- Ir2PdGa3 (P4/mmm), (110) surface, 10.3 Å film: DFT-HSE06 calculated band gap 0.0 eV
- monoclinic RuO$_2$ (C2/m), (100)-oriented surface, slab thickness = 6.9 Å: DFT-HSE06 calculated band gap 0.0 eV; vs experiment: bulk RuO2 (phase not stated): band gap = 0 eV (metallic, no gap)
- monoclinic TiTa$_2$C$_2$ (C2/c), (110)-oriented surface, slab thickness = 8.8 Å: DFT-HSE06 calculated band gap 0.0 eV
- full-Heusler Sr$_2$AuBi: HSE12s calculated band gap 0.6 eV
- CaAuInGa (C2/m), (100) surface, 10.4 Å film: HISS calculated band gap 0.0 eV
- trigonal PdCo$_2$NiGe$_2$ (P3m1), (11-20)-oriented surface, slab thickness = 6.0 Å: HISS calculated band gap 0.0 eV
- orthorhombic ScPd$_4$ZnGa$_2$ (Immm): DFT (LDA) calculated band gap 0.0 eV
- monoclinic K2Cd2STeSe (Cm, #8): DFT (LDA) calculated band gap 1.1 eV
- monoclinic Ti$_5$Ta (P2/m): DFT-PBEsol (remark: doubtful: it relaxed to a cell whose proportions differ from the given one's by over 8%) calculated band gap 0.0 eV
- monoclinic CsHgBrI$_2$ (P2$_1$/m), (001)-oriented surface, slab thickness = 8.2 Å: TASK calculated band gap 3.2 eV
- Cu2Au2In5Sn3 (Fmm2): DFT-r2SCAN calculated band gap 0.0 eV
- CoPdNi2 (I-4m2): DFT-HSE06 calculated band gap 0.0 eV